Calculated properties

Task: estimate the rev-vdW-DF2//r2SCAN+rVV10 result for the etch reaction PdCl2(s) + 2 N2H4(g) → PdCl2(N2H4)2(g) of bulk crystalline PdCl₂ (Pnnm) (remark: only r2SCAN+rVV10 has a lab check's verdict).
Answer: overall reaction energy per atom removed -1.24 eV

Task: estimate the PBE0-D3(BJ)//ωB97X-D3(BJ) result for the gas-phase dissociative ionization e⁻ + TiCl3(hmds) → TiCl2(hmds) + Cl⁺ + 2 e⁻ (hmds: bis(trimethylsilyl)amido) (remark: not checked against measurements).
Answer: thermodynamic threshold energy at 0 K 16.87 eV

Task: estimate the rev-vdW-DF2 result for Ni(C₂H₄)Cl* dissociation into NiCl* and C₂H₄* on Ni(111) (remark: this method puts whole depositions too far uphill).
Answer: reaction energy with each species adsorbed separately 0.35 eV

Q: What does binary-encounter-Bethe (BEB) theory on Hartree-Fock orbitals with an ωB97M-V threshold give for gaseous CrO2H(NMe2) (name: (dimethylamido)hydridodioxochromium) (remark: not checked against measurements; its ionization threshold is unsure)?
A: The total EI cross section (70 eV) is 12.5 Å², the total EI cross section (100 eV) is 12.7 Å², the total EI cross section (200 eV) is 10.8 Å², the total EI cross section (500 eV) is 6.70 Å² and the total EI cross section (1000 eV) is 4.16 Å².

Q: What does r²SCAN give for gallium-site boron complexed with gallium-site beryllium in wurtzite gallium(III) nitride (P6₃mc, No. 186) (charge 0, Cs symmetry, local vibrational mode: the 3rd highest of 11) (remark: may lie within the host's longitudinal optical band)?
A: The harmonic frequency is 781 cm^-1 and the harmonic vibrational frequency with the defect's ¹¹B replaced by ¹⁰B is 785 cm^-1.

Q: What does RPBE//r2SCAN+rVV10 give for the reaction N-TiCl3* + N2H4 → N-TiCl2(NHNH2)* + HCl (co-reactant's ligand exchange; following N-H* + TiCl4 → N-TiCl3* + HCl; the grafted Ti is bonded to one N and two NH of the surface) on TiN(111) with a full monolayer of NH in the next-layer N positions (A = 0.93 nm² per surface cell) (remark: not checked against measurements)?
A: The adsorption energy before reaction (negative if bound) is -0.37 eV, the E(separated products) − E(separated reactants) is 0.81 eV, the reaction energy at the most stable site found, from separated reactants to separated products is 0.75 eV, the reaction energy to the adsorbed product state, referenced to the separated reactants, before desorption is 0.97 eV and the E_des of the gaseous product is -0.16 eV.

Task: estimate the LAK on r2SCAN geometries result for an O atom (bonded to 4 In; to 3 In without the defect; 2.67 Å from the defect) at an O vacancy holding two H (charge 0; as two H on metals; the missing O was bonded to 2 In and 1 Ga; nearest metals Ga at 1.9 Å, In at 2.0 Å, In at 2.1 Å, In at 3.4 Å and In at 3.8 Å) in amorphous In-Ga-O with In:Ga = 2:1 (remark: such values missed their lab check; a learned potential made the glass; the structure isn't a minimum in HSE06; includes a lasting rearrangement of the glass).
Answer: ¹⁷O QCC (C_Q) 2.26 MHz

Task: estimate the PBEsol on rescaled r2SCAN geometries result for the carbon interstitial in rhenium (Re) (P6₃/mmc, No. 194) (P_CH₄ = P_H₂ = 1 bar, solid solution only, compounds not considered) (remark: the same calculation in r2SCAN missed its lab check on heats of solution; beyond the dilute limit, so only a formal value).
Answer: log10 of the carbon solubility (atoms per host atom) at 800 °C 0.0

Q: What does r²SCAN give for an O atom (bonded to 2 In, 1 Ga and 1 Zn; 3.80 Å from the defect) at an O vacancy with one H 2.7 Å away (charge -1; as H on metal; the missing O was bonded to 1 In and 3 Zn; the metals nearest to the vacant site are In at 1.4 Å, Zn at 2.2 Å, Zn at 2.4 Å, Zn at 3.0 Å and In at 3.2 Å) in amorphous InGaZnO4 (remark: not checked against measurements; a learned potential made the glass; metals trap two of the electrons, and in HSE06 such forms are almost never as stable as charge +1; includes a lasting rearrangement of the glass; without the cell's charged background, about 0.2 eV higher per unit of positive charge; with the core hole its sign may differ)?
A: The initial-state chemical shift of the O 1s binding energy from its mean in the defect-free film is 0.22 eV and the initial-state O 1s core-level binding energy shift relative to the same atom in the defect-free structure is 0.01 eV.

Q: What does RPBE//rev-vdW-DF2 give for the reaction H₂* + F* → HF* + H* on Si-terminated HfSi(210) (axes b < c < a)?
A: The activation energy E_a (reference: reactants adsorbed separately) is 1.71 eV.

Task: estimate the LAK on r2SCAN geometries result for wurtzite CdSe (P63mc) with In on 6.25% of the Cd sites (1.1×10²¹ cm⁻³) (periodic array of neutral dopants, at the undoped r2SCAN+rVV10 lattice, no spin-orbit coupling) (remark: the same calculation in HSE06 missed its lab check).
Answer: rigid-band optical mass m*_opt along c of the undoped crystal at matched electron density 0.451 m₀ and optical effective mass perpendicular to the c axis (undoped host, rigid bands, same electron concentration) 0.482 m₀

Task: estimate the r²SCAN result for a freestanding 1.87 nm (110) film of tantalum mononitride (TaN) (Fm-3m, No. 225) (number of atomic layers N = 12) (remark: not checked against measurements; magnetic here, unlike the bulk, perhaps spuriously).
Answer: formation energy per atom relative to the parent bulk crystal at 0 K 0.086 eV/atom and excess energy per unit nominal surface area at 0 K 1.21 J m⁻²

Q: What does HSE06 give for aluminum-site gallium complexed with aluminum-site lithium in wurtzite aluminum nitride (P6₃mc, No. 186) (charge -1, spin 1/2, about Cs symmetry, nucleus: Li with 4 N at 1.95 to 2.36 Å, part of the defect, 2.36 Å from the atom with the most spin)?
A: The A(⁷Li) principal value (smallest in magnitude) is -1.97 MHz, the ⁷Li principal hyperfine coupling constant of intermediate magnitude is -9.74 MHz and the ⁷Li A-tensor eigenvalue with the largest absolute value is -9.92 MHz.

Task: estimate the RPBE//rev-vdW-DF2 result for Al(MeCp)Cl adsorbed on Al-terminated D023-ZrAl3(110) (remark: the same calculation in rev-vdW-DF2 missed its lab check).
Answer: formation energy (reference phases: Al(s), CH₄(g), HCl(g), H₂(g)) 5.47 eV

Task: estimate the optB86b-vdW on r2SCAN geometries result for carbon-site bismuth in tungsten semicarbide (W₂C) (P-31m, No. 162) (lowest of the nonequivalent sites, elemental-reference or zero-vacancy-energy bounds for the rich limits, equilibrium with other compounds disregarded) (remark: not checked against measurements).
Answer: heat of solution of bulk bismuth at the W-rich limit 8.88 eV and heat of solution of bulk bismuth at the C-rich limit 9.04 eV

Task: estimate the B3LYP-D4/C-PCM result for the first transition state in the aqueous cleavage of the Al-O bond of [Al(OH)3-OSi(OH)3]⁻ (a cluster model of a silicate of Al) by H2O2 (keeping its O-O bond) (3 further explicit waters, etchant at 1 mol/L, a path on which the metal first binds the new group; at this point: Al-O forms and H transfer).
Answer: Al-O bond distance (bond to the leaving group) 1.779 angstrom, imaginary frequency magnitude 628 cm^-1, interatomic distance r(Al-O) for the developing bond 2.100 angstrom and angle between the forming bond and the leaving-group bond 85 degrees